Compound, Method, Remark, Migration energy of the substitutional molybdenum–ruthenium vacancy complex along [0001] [eV], Migration energy of the substitutional molybdenum–ruthenium vacancy complex along [5-720] [eV], Energy barrier for Mo interstitial or interstitialcy migration along [0001] [eV], Energy barrier for Mo interstitial or interstitialcy migration along [5-720] [eV]
Mo diffusion along the Σ13 (31-40)[0001] symmetric tilt grain boundary in hcp Ru, r2SCAN, this method missed its lab check, 1.59, 1.66, 1.02, 2.15